| Crystal | Case | Theory | Remark | Result |
|---|---|---|---|---|
| (001)-oriented polar orthorhombic ZrO2 (space group Pca2_1) between short-circuited tantalum-terminated TaN(111) electrodes | monodomain film 8 cation layers thick, rock-salt TaN strained into registry with it, atomically sharp interfaces, cubic fluorite taken as zero polarization, layer count starting next to the electrode that P points away from | r2SCAN+rVV10 | not checked against measurements; an electrode reconstructed | local cation–anion polar displacement normal to the interface at cation plane 2 0.31 Å; local cation–anion polar displacement normal to the interface at cation plane 3 0.32 Å; local cation–anion polar displacement normal to the interface at cation plane 4 0.32 Å; local cation–anion polar displacement normal to the interface at cation plane 5 0.33 Å; local cation–anion polar displacement normal to the interface at cation plane 6 0.33 Å; local cation–anion polar displacement normal to the interface at cation plane 7 0.33 Å |
| a-InGaZnO4 model prepared by cooling at 3 K/ps | Ga atom (bonded to 5 O; 3.67 Å from the defect) at an O vacancy holding one H (charge +1; as H on metal; the missing O was bonded to 2 Ga and 2 Zn; nearest metals Zn at 1.6 Å, Zn at 2.2 Å, Ga at 2.3 Å, Ga at 2.6 Å and Ga at 3.5 Å) | r²SCAN | such values missed their lab check; a learned potential made the glass | ⁷¹Ga QCC (C_Q) 19.0 MHz; electric field gradient asymmetry parameter 0.65 |